- bare TiN(100), reaction [C6H6N]* + TiCl4 → Cl* + [C6H6N]TiCl3 at a full inhibitor layer of aniline (bound by aniline → C6H6N* + ½ H2; 4.5 per nm²), 1.78 nm² cell, gas at 10 Pa: transition-state theory on rev-vdW-DF2//r2SCAN+rVV10 (remark: not checked against measurements; from a constrained structure, not a true saddle; its electronic state is in doubt; the true top may be higher; with estimated vibrations) log10 of the net rate per site in s⁻¹, ignoring competing reactions (150 °C) -29.9, log10 of the net rate per site in s⁻¹, ignoring competing reactions (250 °C) -24.4, log10 of the net rate per site in s⁻¹, ignoring competing reactions (350 °C) -20.6
- 2×1-reconstructed clean Si(001), reaction C2H2(g) → C2H2* (addition to dangling bonds; one C atom bonds to each site) at neighbouring atoms of two dimers in one row (bare Ge and bare Ge), 2.36 nm² cell: HSE06-D3(BJ)//r2SCAN+rVV10 (remark: not checked against measurements; a state with two lone dangling bonds may have a lower, spin-polarized form) reaction energy (from the separated reactants to the product) -2.01 eV
- aqueous cleavage of the Si-O bond of Si(OH)3-OSi(OH)3 (a cluster model of SiO2) by water (helped by acetic acid), 3 further explicit waters, etchant at 1 mol/L, an alternative to the lowest path found, associative path: LC-ωPBE-D3(BJ)/SMD//B3LYP-D4 (remark: this method missed its lab check) Gibbs energy barrier at 25 °C (largest rise from the reactants or any minimum reached first) 84.5 kJ/mol
- SiO2 layer on the (001) surface of silicon, O atom (bonded to 2 Si at 1.61 to 1.64 Å with an angle of 152°; 2.1 Å from the defect's centre; 0.9 Å into the amorphous SiO2 from the interface) at an O vacancy (charge 0; 0.3 Å into the Si from the interface) in a stack: HSE06 ΔSCF (remark: atoms' shifts narrowly missed their lab check; one small model of the interface) core-level O 1s binding-energy shift (relative to the mean line inside the amorphous SiO2 without the defect) -0.98 eV
- clean Ru(0001), reaction BuPO3H2 → C4H10O3P* + H* (by C-H scission; BuPO3H2 = butylphosphonic acid), 1.01 nm² cell, gas at 10 Pa: transition-state theory on optB88-vdW//r2SCAN+rVV10 (remark: r2SCAN+rVV10 missed its lab check on sticking probabilities; assumes that the H is carried off; crowded by its periodic images; with estimated vibrations) log10 of the net rate per site in s⁻¹, ignoring competing reactions (150 °C) 4.0, log10 of the net rate per site in s⁻¹, ignoring competing reactions (250 °C) 4.3, log10 of the net rate per site in s⁻¹, ignoring competing reactions (350 °C) 4.2, log10 of the net rate per site in s⁻¹, ignoring competing reactions (450 °C) 3.7
- hafnium zirconium oxide (HfZrO4) in #7, (V_O + H_i) complex, polar orthorhombic phase, Hf and Zr in alternate (001) planes, charge -2, at a 3-fold site of O, C1 symmetry: r2SCAN bond length H-Zr (the shortest at the defect) 1.994 Å, net spin moment 1 μB
- SiC in #216, C recoil, bonded to 4 Si, 184-atom cell at 0 K, kicked along [0.75 0.4 1], 54° from pointing at a bonded neighbour, on a line that passes 1.0 Å from the C atom 2.9 Å ahead, one trajectory after a recoil of 27.1 eV: r2SCAN molecular dynamics kinetic energy of the struck atom (at 270.61 fs) 0.51 eV
- aqueous cleavage of the Si-O bond of Si(OCH3)2(CH2OC(O)(CH2CH2CH3))-OCH3 by acid hydrolysis with H3O⁺, 3 further explicit waters, etchant at 1 mol/L, associative path: PBE0-D3(BJ)/SMD//B3LYP-D4 (remark: this method missed its lab check; the change with temperature is unreliable; probably too high, as the hydronium must stay beside the bond) log10 of the Eyring rate per bond in s⁻¹ (80 °C, 1 mol/L of etchant) 0.7, log10 of the Eyring rate per bond in s⁻¹ (160 °C, 1 mol/L of etchant) 0.9
- amorphous Ga-Zn oxide (Ga:Zn = 1:1), O atom (bonded to 2 Ga and 1 Zn at 1.86 to 1.98 Å), defect-free, quenched sample 1: HSE06 on r2SCAN geometries (remark: such values missed their lab check; a learned potential made the glass) quadrupole coupling C_Q of ¹⁷O 5.30 MHz
- Si(111) with every top Si atom bearing a single H, etch step (*Si)2SiF2 + HF(g) + NH3(g) → (*Si)SiF3 + *SiH + NH3(g) (HF breaking the Si-Si back bond, with NH3 as the proton's relay; once the site has reacted with 1 HF), 1.15 nm² cell: RPBE//r2SCAN+rVV10 (remark: r2SCAN+rVV10 missed its lab check on barriers) activation barrier (from an intermediate) 0.81 eV, transition-state energy (relative to the separated reactants) 0.66 eV, reverse barrier (from the adsorbed products) 1.20 eV, overall barrier (largest rise from any state to a later one, desorption included) 1.16 eV
- gas-phase reaction Ru(MeCp)(dmpd) → Ru(dmpd) + MeCp, dmpd: 2,4-dimethylpentadienyl: a collision-limit estimate on ωB97M-V//PBE0-D3(BJ) (remark: not checked against measurements; unsure, as CCSD(T) disagrees) log10 of an upper bound on the high-pressure rate constant in s⁻¹ (200 °C) -36.0, log10 of an upper bound on the high-pressure rate constant in s⁻¹ (300 °C) -25.9, log10 of an upper bound on the high-pressure rate constant in s⁻¹ (400 °C) -18.9
- α-AlF3(11-20), reaction Al(acac)2* + F* + Sn(acac)2(g) → Al(acac)3* + SnF(acac)(g) at a top Al atom (originally bonded to 5 F), 1.39 nm² cell: rev-vdW-DF2//r2SCAN+rVV10 (remark: not checked against measurements; a state may be metastable) reaction energy of the ligand's uptake 0.25 eV
- amorphous InGaZnO4 with 6.9 OH groups/nm², C atom (in a molecule with no bond to the surface; bonded to H, 2 C and Ru; one of 8 alike) of intact adsorbed Ru(EtCp)2, coverage 0.86 per nm²: PBEsol ΔSCF on r2SCAN+rVV10 geometries (remark: its lab check passed, but had no case like this; one small patch, and a learned potential made the glass; the surface is metastable, as it has a lower form) core-level C 1s binding energy (from the vacuum level of the adsorbate-free surface, calibrated to one measured line) 289.29 eV
- gas-phase reaction Fe(guan)3 → Fe(guan)2 + guan, guan: N,N'-diisopropyl-2-dimethylamidoguanidinato: PBE0-D3(BJ) (remark: a ground state's spin is unsure) Fe-N distance to the leaving ligand in the reactant 2.121 Å, total Wiberg-Mayer bond order to the leaving ligand 0.66, Bader charge on the leaving ligand in the reactant -0.60 e, electronic dissociation energy to unrelaxed fragments 320 kJ/mol
- gaseous ZrO2, name: zirconium dioxide: binary-encounter-Bethe (BEB) theory on Hartree-Fock orbitals with an ωB97M-V threshold (remark: not checked against measurements; Hartree-Fock's electronic state may differ from DFT's) peak total electron-impact ionization cross section 8.06 Å², electron energy at the peak of the ionization cross section 84 eV
- an adlayer of CH on Si-terminated CoSi2(111), 1.12 nm² cell: r2SCAN+rVV10//rev-vdW-DF2 (remark: not checked against measurements; the surface itself rearranges) mean formation energy per adsorbate (8.1 per nm², against CH4(g) and H2(g)) 1.63 eV, mean formation energy per adsorbate (9.9 per nm², against CH4(g) and H2(g)) 1.65 eV, mean formation energy per adsorbate (10.8 per nm², against CH4(g) and H2(g)) 1.68 eV
- a Si dangling bond (backed by two O and one Si) with added Cl near the interface of SiO2 on Si0.75Ge0.25(110) strained to Si, 1.4 Å into the amorphous SiO2 from interface 1: r2SCAN (remark: one site in one model; the site was built around H, so may be tight; a lower structure may be missing; not checked against measurements) passivation reaction energy (negative if exothermic) exchanging atoms with Cl2 molecules (Fermi level at mid-gap of Si0.75Ge0.25) -2.91 eV, passivation reaction energy (negative if exothermic) from HCl, releasing 1/2 H2 (Fermi level at mid-gap of Si0.75Ge0.25) -1.94 eV
- amorphous Al2O3 with 7.2 OH per nm², reaction C3H9Si* + H2O → C3H10OSi + H* at a full inhibitor layer of (dimethylamino)trimethylsilane (bound by SiMe3(NMe2) + H* → SiC3H9* + C2H7N; 2.7 per nm²), 1.11 nm² cell, gas at 10 Pa: transition-state theory on r2SCAN+rVV10 (remark: this method missed its lab check on layers' densities and losses; a higher saddle may lie on the way; a lower path may exist; one patch of a glass that a learned potential made; the slab has a lower form; with estimated vibrations) log10 of the prefactor of the reaction from the adsorbed state in s⁻¹ (250 °C) 12.6, log10 of the rate constant of the reaction from the adsorbed state in s⁻¹ (250 °C) -4.1
- gaseous IrCl2: ωB97M-V//ωB97X-D3(BJ) ground-state spin multiplicity 4
- aqueous reaction H9FN6Si4 (SMILES F[Si]12N[SiH]3N[SiH](N[SiH](N3)N1)N2) + H3PO4 → H12FN6O4PSi4 (SMILES N[SiH]1N[SiH]2N[SiH](N1)N[Si](F)(OP(=O)(O)O)N2), undissociated molecules at 1 mol/L in pure water, no explicit solvent: LC-ωPBE-D3(BJ)/SMD//B3LYP-D4 (remark: checked against only a few measurements) Gibbs energy of reaction at 25 °C -144.0 kJ/mol
- Ir(111)-(2×2)-O (θ = 1/4, fcc sites), N atom (bonded to H and 2 C, and to Ir of the surface) of intact adsorbed HNMe2, coverage 0.98 per nm²: RPBE ΔSCF on r2SCAN+rVV10 geometries (remark: not checked against measurements) core-level N 1s binding-energy shift (relative to N bonded to H and 2 C in gaseous HNMe2, after adding the adsorbate-free surface's work function) 0.53 eV
- OSG (SiCOH) with two methyl groups per three Si atoms (modeled as Si27C18O45H54), reaction Si-O + NH3 → Si-NH2 + H-O of one molecule with one Si-O bond, at one 1.63 Å bond picked as typical, with the attacked Si bonded to 3 O and 1 C, and the leaving O to 2 Si at an angle of 148° to the bond: PBE0-D3(BJ) on r2SCAN+rVV10 geometries (remark: the glass is a bond-switching model) calculated gap of the cell at Γ (before the molecule comes) 7.88 eV, calculated gap of the cell at Γ (with the molecule beside it, before it reacts) 6.98 eV, calculated gap of the cell at Γ (at the transition state) 7.00 eV, calculated gap of the cell at Γ (in the product) 6.71 eV
- host-network oxygen near the interface of a-InGaZn4O7 covered by a-HfO2, 6.7 Å into the amorphous InGaZn4O7 from interface 1, total charge +1, reaction: O-H → H on another O, sought towards the channel's middle: r2SCAN (remark: one path at one site in one model; not checked against measurements) reverse barrier 0.22 eV
- L12 YTl3, r2SCAN structure: PBEsol mean Fermi velocity 9.39 ×10⁵ m/s
- monoclinic HfO2 in #14, W_Hf, charge +1, spin 1/2, about C1 symmetry, nucleus: W with 7 O at 1.91 to 2.21 Å, part of the defect and with the most spin: r2SCAN on HSE06 geometries (remark: transition-metal guests' couplings missed their lab check; the orbital term is left out, and may be large; the isotropic part lacks core polarization; in a test radical the isotropic part was over 25% off the all-electron value) axial ¹⁸³W hyperfine coupling b (A∥ = a + 2b) 33.7 MHz
- La-Co-Al compound LaCoAl4 in #51, r2SCAN structure, axes b < c < a: r2SCAN + Boltzmann transport with a constant mean free path (remark: this method missed its lab check; a component's sign depends on the scattering that is assumed; the bands' parts of the mean Hall coefficient nearly cancel, so unequal scattering could change even its sign) ordinary weak-field Hall coefficient at 295 K (negative if electron-like) (field along a) -4.99 ×10⁻¹⁰ m³/C, ordinary weak-field Hall coefficient at 295 K (negative if electron-like) (field along b) 3.50 ×10⁻¹⁰ m³/C, ordinary weak-field Hall coefficient at 295 K (negative if electron-like) (field along c) 7.24 ×10⁻¹⁰ m³/C, ordinary weak-field Hall coefficient at 295 K (negative if electron-like) (averaged over directions) 1.92 ×10⁻¹⁰ m³/C
- 5-fold site on the ScF3(100) surface, reaction Sc(OCH3)2* + F* → Sc vacancy + ScF(OCH3)2(g) at a top Sc atom (originally bonded to 5 F), 1.62 nm² cell: HSE06-D3(BJ)//r2SCAN+rVV10 (remark: not checked against measurements; the vacancy's form may be peculiar to r2SCAN+rVV10) desorption energy of the etch product 5.82 eV
- substrate-free ultrathin film of anatase-type TiO2 (parent space group I41/amd, (110) orientation, 13 cation layers), bare: r2SCAN+rVV10 (remark: not checked against measurements; the k-mesh can miss a band edge) ionisation energy (mean of both faces) 7.27 eV, electron affinity (mean of both faces) 4.60 eV, calculated band gap (counting any surface states) 2.67 eV
- the reaction 3 MoO2Br2(g) + 4 H2(g) → Mo(s) + 2 MoOBr3(g) + 4 H2O(g): ωB97M-V with measured sublimation enthalpies (remark: this method missed its lab check) reaction enthalpy at 298 K -1.96 eV
- lone Ru adatom on the Sb-alloyed Ta(110) surface, with Sb in 25% of top-layer sites: PBEsol (remark: the same calculation in r2SCAN+rVV10 missed its lab check on metal adatoms; probably depends on the cell's size; the added element's arrangement is assumed) adsorption energy from the free atom (negative if bound) -7.161 eV
- the reaction C2H5* → CH3* + CH2* on Al-terminated Al3Ta(110): harmonic transition-state theory on optB88-vdW//rev-vdW-DF2 (remark: the same calculation in rev-vdW-DF2 missed its lab check on barriers) log10 of the forward rate constant in s⁻¹ (200 °C) -7.6, log10 of the forward rate constant in s⁻¹ (300 °C) -4.0, log10 of the forward rate constant in s⁻¹ (400 °C) -1.5, log10 of the backward rate constant in s⁻¹ (300 °C, per site at unit coverages) -4.1
- pair of neutral Sr and Re atoms in vacuum, lowest electronic state found, spin-unrestricted: scalar-relativistic ωB97M-V (remark: unlike r2SCAN's) net number of unpaired spins (1.8 Å apart) 3, net number of unpaired spins (2.6 Å apart) 5